1. gaseous Sn(SH)2⁺, doublet, cation of: bis(sulfanyl)tin: ωB97X-D3(BJ) distance from central Sn to ligand S 2.330 angstrom, angle between two Sn–S bonds 114 °